Within HSEsol, Al2GaInN4 (space group No. 82) is found to have a calculated minimum direct band gap of 3.267 eV.
Measurements on HgYCsSe3 (Cmcm) find a band gap of 2.54 eV (orthorhombic, single crystal, (001) face, measured on (001) crystal face). HgYCsSe3 (space group No. 63) was studied in r²SCAN, where its calculated minimum direct band gap equals 1.841 eV.
Within WC, the (110) surface of ScAlN2 (space group P4/mmm) (8.5 Å film) is found to have a calculated minimum direct band gap of 1.254 eV.
A nanosheet of WMo3S4Se4 (space group No. 160) (2-layer-thick film) was studied in PBE+D3(BJ), where its calculated minimum direct band gap equals 1.071 eV.
YNaO2 (space group No. 166) was studied in HSE06@PBE, where its calculated minimum direct band gap equals 5.875 eV.
Experimentally, bulk WPbO4 (scheelite, I41/a) has a band gap of 3.9 eV. the scheelite-type WPbO4(001) surface (space group No. 88) (film 6.0 angstroms in thickness) was studied in r²SCAN, where its calculated minimum direct band gap equals 4.111 eV.
As measured, bulk BeO (wurtzite, P63mc) has a band gap of 10.59 eV. the beta-BeO(001) surface (film 8.1 angstroms in thickness) was studied in GGA-PBEsol, where its calculated minimum direct band gap equals 5.454 eV.
Within HSE06@PBE, a slab cut parallel to the (0001) plane of Si3N4 (thickness of about 7 Å, with substitution of the outermost N by P) is found to have a calculated minimum direct band gap of 3.051 eV.